First-principles data

* an O vacancy with added 2 F near the interface of amorphous HfO2 on amorphous InGaZn4O7, 0.2 Å into the amorphous HfO2 from interface 1: DFT-r2SCAN (remark: one site in one model; the defect moves or rebonds away from this site; a lower structure may be missing; not checked against measurements) interstitial-F binding energy (positive if bound) relative to 2 separate F_i 4.1 Å into amorphous HfO2, Fermi energy at the a-InGaZn4O7 VBM -2.83 eV, binding energy (positive if bound) relative to 2 separate atoms of interstitial F 4.1 Å into the amorphous HfO2, Fermi level at mid-gap of amorphous InGaZn4O7 -0.56 eV, E_B (bound if positive) relative to 2 separate interstitial F atoms at 4.1 Å in a-HfO2, for E_F = E_CBM(a-InGaZn4O7) -0.56 eV